DFT results

According to HSE12, Be substituting for Se in Se in P3121 (5.56% Be) has a calculated maximum gap around the Fermi energy of 1.192 eV and a calculated energy of the lowest unoccupied state relative to the highest occupied state of 1.192 eV. Experimentally, undoped Se (hexagonal, P3121) has a band gap of 1.74 eV (300 K, direct).
At the HSE06 hybrid DFT level, Sb at the P position (next to 4 N) in P₄N₆O in Pnnm (1/16 substitution) shows a calculated maximum gap around the Fermi energy of 4.497 eV and a calculated energy of the lowest unoccupied state relative to the highest occupied state of 4.497 eV.
According to r2SCAN meta-GGA, a neutral vacant Hg site (next to 2 S and 2 Te) in MgHg₂STe₂ in Cm (36 atoms per supercell) has a calculated maximum gap around the Fermi energy of 0.791 eV and a calculated energy of the lowest unoccupied state relative to the highest occupied state of 0.791 eV.
At the DD-r2SCANH level, a neutral vacant C site (next to 4 Si) in carborundum in Amm2 (48 atoms per supercell) shows a calculated maximum gap around the Fermi energy of 1.156 eV and a calculated energy of the lowest unoccupied state relative to the highest occupied state of 1.156 eV. When undoped SiC (4H, P63mc) is measured, the band gap is 3.27 eV.